Simulation summary

the 1:2:4 reaction of gaseous TiI₄, SiHCl₃ and H₂ yielding one formula unit of solid TiSi₂ plus 6 HCl(g) and 4 HI(g) was studied in rev-vdW-DF2 (remark: this method missed its lab check, putting depositions too far uphill), where its reaction energy without zero-point or thermal corrections equals 7.24 eV, its free energy change of the reaction at 200 °C, 1 bar of each gas equals 5.10 eV, its free energy change of the reaction at 300 °C, 1 bar of each gas equals 4.69 eV and its free energy change of the reaction at 400 °C, 1 bar of each gas equals 4.27 eV.